Calculated properties

bare In0.5Ga0.5As(110), surface As atom (bonded to H, 2 Ga and In; 0.6 Å below the adsorbate-free surface's top heavy atom) beside reacted HBr (split into Br (on In) and H (on As)), coverage 0.69 per nm²; PBEsol ΔSCF on r2SCAN+rVV10 geometries (remark: its lab check passed, but had no case like this; the alloy is an ordered stand-in; its calibration, in a metal, may not carry over; other products may be lower); As 3d5/2 binding energy (referenced to the vacuum level of the adsorbate-free surface, calibrated to one measured line): 46.19 eV
reaction WF5(OH)(g) + e⁻ → WF4(OH)⁺(g) + F⁻(g) + e⁻; CCSD(T)//ωB97X-D3(BJ) (remark: not checked against measurements); thermodynamic energy threshold E_thr at 0 K: 10.00 eV
hydroxylated (001) face of anatase-phase TiO2 bearing 4.7 terminal OH groups per square nanometer, C atom (in C12H30N3Ti; bonded to 3 H and C; one of 6 alike) of the adsorbed product of the step O-H* + Ti(NEt2)4 → O-Ti(NEt2)3* + HNEt2, θ = 0.78 nm⁻²; PBEsol ΔSCF on r2SCAN+rVV10 geometries (remark: not checked against measurements; the real surface's full reconstruction is left out; the product may have lower forms); core-level C 1s binding-energy shift (relative to C bonded to 3 H and C in gaseous Ti(NEt2)4): -0.21 eV
OH-terminated MgO(111) with a bridging OH density of 13.1 nm⁻², N atom (bonded to 2 C and Hf; accepting an H bond from O; one of 3 alike) of intact adsorbed Hf(NMe2)4, θ = 1.09 nm⁻²; HSE06 ΔSCF on r2SCAN+rVV10 geometries (remark: not checked against measurements); N 1s core-electron binding energy shift (ΔCEBE) relative to N coordinated by 2 C and one Hf in the free TDMAH molecule: -1.86 eV
InAlP2 (space group P-4m2) with 12.5% of the Al atoms replaced by Mg (1.4×10²¹ cm⁻³), atomically ordered alloy, neutral dopants on a regular lattice, r2SCAN cell of the dopant-free crystal, SOC off; TASK on r2SCAN geometries (remark: the same calculation in HSE06 missed its lab check; the band edge that is followed isn't the host's outermost in this method); computed energy gap change of the dopant-free host with an equal number of holes in a homogeneous neutralizing background: 0.064 eV
amorphous In-Zn oxide (In:Zn = 2:1), O atom (bonded to 3 In; 3.00 Å from the defect) (the higher in shift of 2 such) at an O vacancy (charge +2; the missing O was bonded to 3 In and 1 Zn; nearest metals Zn at 2.0 Å, In at 2.4 Å, In at 2.5 Å, In at 2.6 Å and In at 3.3 Å); r²SCAN (remark: not checked against measurements; a learned potential made the glass; without the cell's charged background, about 0.2 eV higher per unit of positive charge; with the core hole its sign may differ); initial-state O 1s core-level binding energy shift relative to the O average in the defect-free film: 0.17 eV; initial-state O 1s core-level shift (CLS) from the same atom's binding energy in the pristine structure: 0.38 eV
4H-SiC, defect pair of C on the Si site and Ga incorporated on the Si sublattice (CSi–GaSi), 4H polytype, charge 0, spin 1/2, on the hexagonal site of Si and the quasi-cubic site of Si, about Cs symmetry, nucleus: Si with 4 C at 1.87 to 1.93 Å, 1.93 Å from the atom with the most spin, mean of 2 alike; HSE (remark: the isotropic part lacks core polarization); isotropic part of the ²⁹Si hyperfine tensor: 26.2 MHz; ²⁹Si anisotropic hyperfine parameter b (with A∥ = a + 2b): -1.21 MHz
OH-functionalized amorphous Ta2O5 (4.7 groups/nm²), reaction O-TaCl4* + H2O → O-TaCl3(OH)* + HCl (co-reactant's ligand exchange; following O-H* + TaCl5 → O-TaCl4* + HCl; the grafted Ta is bonded to one O of the surface; one surface proton has also moved), simulation cell of area 1.27 nm²; transition-state theory on rev-vdW-DF2//r2SCAN+rVV10 (remark: r2SCAN+rVV10 missed its lab check on barriers; one patch of a glass that a learned potential made; the barrier may be largely the molecule's release from another site; the products lie above the transition state; the reference surface relaxed to a lower form); log10 k for the surface reaction of the adsorbed reactant (k in s⁻¹, 400 °C): 5.9
the reaction CH3N(CH)CH2* → CH3N(CH)CH* + H* on Pt(111); RPBE//rev-vdW-DF2 (remark: not checked against measurements); ΔE_r (each adsorbed species calculated separately): 0.18 eV
CoSi2 [Fm-3m], vacancy-mediated Rh diffusion, Co-substitutional, in a pair with V_Co, rich limits at Δμ_i = 0 or zero vacancy formation energy, whichever is reached first, without other compounds; PBEsol on r2SCAN geometries (remark: the same calculation in r2SCAN missed its lab check; an upper bound; diffusion in real samples may be far faster); Co-rich activation energy for diffusion via equilibrium vacancies: 4.70 eV; Si-rich activation energy for diffusion via equilibrium vacancies: 2.96 eV
Si (Fd-3m) with Mn on 1.56% of the Si sites (7.7×10²⁰ cm⁻³), periodic array of neutral dopants, at the undoped r2SCAN lattice, site symmetry -43m, no spin-orbit coupling; LAK on r2SCAN geometries (remark: not checked against measurements); magnetic moment per dopant atom: 3 μB; local magnetization on Mn: 3.58 μB; magnetic moment μ_NN on the neighbors of Mn: -0.36 μB
NiSi [Pnma], aluminum–nitrogen pair, where aluminum replaces silicon and nitrogen is displaced from the center of a vacant nickel site,, MnP-type, 96-site supercell, r = 4.05 Å (lattice-site spacing 3.48 Å), sharing 1 host neighbour(s), N environment 3 Si, 1 Ni; PBEsol on rescaled r2SCAN geometries (remark: not checked against measurements; may include binding to the vacancy beside N; the interaction reaches far, so further shells and periodic images may matter); E_b (positive if bound): 0.087 eV